First-principles data

* CH3CH2I on CH3-precovered Ru(0001) (5.9 CH3/nm²), 1.02 nm² cell: rev-vdW-DF2 smallest bond length between I of the adsorbate and Ru of the surface 2.71 angstrom, length of the C–H bond in the adsorbed state 1.10 angstrom, d_C–C of the adsorbed species 1.51 angstrom, length of the C–I bond in the adsorbed state 2.28 angstrom